{"compound": "Ru5Ni", "space_group": "P-6m2", "system": "fixed Ru5Pt cell", "method": "rev-vdW-DF2", "calculated E_gap [eV]": 0.00}
{"compound": "SrAg2S2", "space_group": "P-3m1", "method": "HISS+SOC", "calculated E_gap [eV]": 2.32}
{"compound": "SnSi3", "space_group": "P3m1", "method": "HSE06", "calculated E_gap [eV]": 0.49}
{"compound": "tantala", "space_group": "C2/m", "system": "under biaxial strain of -1% in the (100) plane", "method": "HSE06", "calculated E_gap [eV]": 4.20, "lab value": "Ta2O5 (phase not stated): band gap 4.0 eV (n-type)"}
{"compound": "Hf2Si3C4Ge", "space_group": "R3m", "system": "at p = 6 GPa", "method": "HSE06", "calculated E_gap [eV]": 0.00}
{"compound": "RhNiCuAl3", "space_group": "Amm2", "method": "SG4", "calculated E_gap [eV]": 0.00}
{"compound": "CsKCd2As2", "space_group": "C2/m", "method": "HSE06", "calculated E_gap [eV]": 0.49}
{"compound": "Na2TlPSe4", "space_group": "I-42m", "system": "at 4 GPa", "method": "HSE12s", "calculated E_gap [eV]": 2.64}
{"compound": "Ga5AlN2Sb4", "space_group": "P3m1", "method": "rSCAN", "calculated E_gap [eV]": 0.00}
{"compound": "Cu2ZnHfS4", "space_group": "I-42m", "system": "under biaxial strain of +0.8% in the (001) plane", "method": "HSE06", "calculated E_gap [eV]": 2.39}
{"compound": "In3Al2N2P3", "space_group": "R3m", "system": "+2.4% [1-100] uniaxial strain", "method": "N12-SX", "calculated E_gap [eV]": 0.00}
{"compound": "GaBP2", "space_group": "P3m1", "system": "under biaxial strain of -3% in the (0001) plane", "method": "HSE06", "calculated E_gap [eV]": 0.53}
{"compound": "ZnGaNO", "space_group": "Pmc21", "method": "HSE06", "calculated E_gap [eV]": 2.65}
{"compound": "BaAuGa2Si", "space_group": "I4mm", "method": "HSEsol", "calculated E_gap [eV]": 0.00}
{"compound": "B2AsSb", "space_group": "R3m", "method": "DD-r²SCANH", "calculated E_gap [eV]": 1.26}
{"compound": "Y2ZnGe3", "space_group": "P-6m2", "method": "HSE06", "calculated E_gap [eV]": 0.00}
{"compound": "Pt3Pd6Tl2Cd", "space_group": "C2/m", "method": "HSE12s", "calculated E_gap [eV]": 0.00}
{"compound": "SnGeSi", "space_group": "P3m1", "system": "under biaxial strain of -1% in the (0001) plane", "method": "r2SCAN", "calculated E_gap [eV]": 0.00}
{"compound": "aluminum nitride", "space_group": "P42/mnm", "method": "MS2", "calculated E_gap [eV]": 4.22, "lab value": "AlN (phase not stated): band gap 5.9 eV (298 K, listed as indirect)"}
{"compound": "In2Al2N3As", "space_group": "Pm", "system": "(001)-plane biaxial strain: -3%, cell clamped out of plane", "method": "HSE06", "calculated E_gap [eV]": 0.00}
{"compound": "LaAl4AgS8", "space_group": "R3m", "method": "HSE06", "calculated E_gap [eV]": 2.50}
{"compound": "TiMoGe", "space_group": "Pmm2", "system": "on the lattice of TiNbGe", "method": "HISS", "calculated E_gap [eV]": 0.00}
{"compound": "LiAgIn2", "space_group": "Fm-3m", "method": "GAM", "calculated E_gap [eV]": 0.00}
{"compound": "Al2ZrO5", "space_group": "Cmcm", "system": "under biaxial strain of -0.5% in the (001) plane", "method": "optB88-vdW", "calculated E_gap [eV]": 4.82}